Calculated properties

r2SCAN meta-GGA gives a neutral O vacancy in NaBa3Ir2O9 (P63/mmc) a vacancy-induced Δμ_tot of 0.00 μB.
r2SCAN meta-GGA predicts that a (20-21)-oriented hexagonal LaPd3Pt2 surface (#191) has an E_surf of 1.5 J/m².
r2SCAN meta-GGA gives orthorhombic SrCr10O15 (#64) a ρ of 5.23 g/cm^3, an energy above the convex hull of competing phases of 61 meV atom⁻¹, a cohesive energy Ec of 5.43 eV per atom and a DOS at the Fermi level of 0.29 per eV per atom.
r2SCAN meta-GGA predicts that a (102)-oriented tetragonal ThNi2Si2 surface (#139) (spin-unpolarized) has an electron work function of 4.2 eV.
HSE06, as a correction to r2SCAN+rVV10 gives a (100)-oriented orthorhombic Hg2ZnS3 surface (#36) an IP (HSE06) of 6.27 eV and an electron affinity χ of the lowest-energy surface calculated with HSE06 of 4.98 eV.
r2SCAN meta-GGA gives a (001)-oriented monoclinic La2Ni2O5 surface (#15) an E_surf of 1.3 J/m².
r2SCAN+rVV10 predicts that monoclinic Ag3Sn2Te4 (#15) has a magnetic moment per atom of 0.0 μB per atom.
r2SCANh gives TiZn16Ge15As8P24 (P1) a calculated E_gap of 1.4 eV.
r2SCAN meta-GGA gives trigonal MgBe2N2 (#164) an ε∞ (r2SCAN) of 4.37.
TASK gives tetragonal Ca2LaGeN (#123) a calculated E_gap of 0.0 eV.
HSE06 hybrid DFT predicts that LaZrSbO6 (P312) has a calculated minimum vertical gap between the valence and conduction bands of 5.15 eV, a calculated energy gap including spin-orbit interaction of 5.14 eV, a ρ of 5.72 g/cm^3 and an energy above the convex hull of competing phases of 41 meV atom⁻¹.
r2SCAN meta-GGA predicts that orthorhombic MgCuZn (#74) has a ρ of 5.71 g/cm^3, an energy above the convex hull of competing phases of -19 meV atom⁻¹, a cohesive energy Ec of 2.57 eV per atom and a DOS at the Fermi level of 0.23 per eV per atom.
r2SCAN meta-GGA predicts that orthorhombic Sc3Co4P4 (#71) has a magnetic moment per atom of 0.0 μB per atom.
r2SCAN meta-GGA predicts that H_i in orthorhombic Ru2P (#62) (remark: in a cell of 24 atoms) has a H binding energy (one added atom) of -0.81 eV and a lattice volume expansion due to a single hydrogen interstitial of 4.7 Å^3.
DFT (PBEsol) predicts that the (114) surface of TiW2Re (Immm) has an electron work function of 4.4 eV.
r2SCAN, against HSE06's band edges gives Ag on Zn's site in Zn4V2O9 (P21) a donor level below the CBM of 2.99 eV, an acceptor charge transition level referenced to the VBM of 1.79 eV, a deepest defect transition level, from the nearer of the VBM and CBM of 1.79 eV, a photon energy ħω_max at the maximum of the defect emission band of 1.42 eV and a classical capture barrier height in the configuration coordinate diagram of 0.65 eV.
r2SCAN meta-GGA predicts that Fe_i in orthorhombic ZnZr6N4 (#63) (remark: with the framework broken) has a Fe binding energy (one added atom) of -3.77 eV.
r2SCAN meta-GGA predicts that hexagonal NdNiAl (#189) (remark: 4f moments left out) has a magnetic moment per atom of 0.0 μB per atom. In experiments on NdNiAl (P-62m), the saturation moment per atom is 0.533 μB (Fe2P type, printed per rare-earth atom).
r2SCAN meta-GGA gives LiNi2Cu3 (R-3m) an elongation of the Wulff polyhedron of 1, an equilibrium crystal shape (ECS) flatness of 1.14, a surface area fraction of the dominant form on the equilibrium crystal shape of 27 %, a weighted surface energy of the Wulff shape of 1.596 J/m², a formation energy E_f of 5 nm NPs of 0.155 eV per atom and a Wulff shape sphericity Ψ of 0.94.
r2SCAN+rVV10 gives orthorhombic Cs2NaAlP2 (#72) a magnetic moment per atom of 0.0 μB per atom.
r2SCAN meta-GGA gives a (0001)-oriented hexagonal AlB2 surface (#191) (remark: on (0001), nearest to Al) an activation barrier Ea for dissociative adsorption of H2(g) calculated with the r2SCAN functional of 0.306 eV and an energy of the H2 dissociation transition state with the r2SCAN functional of 0.31 eV.
r2SCAN meta-GGA predicts that Al7HfTa16O48 (Fmmm) has a largest atomic magnetic moment of 0.10 μB, a magnetization of 0.01 T and a lowest energy among non-FM spin configurations, referenced to FM of 19 meV per magnetic atom.
RPBE predicts that a (0001)-oriented rhombohedral Fe6Ga surface (#166) has a DFT-RPBE adsorption energy E_ads of O of -0.28 eV.
r2SCAN+rVV10 gives Ra2BiFeS5 (Pnma) a shear elastic modulus of 19 GPa and a modulus of elasticity of 48 GPa.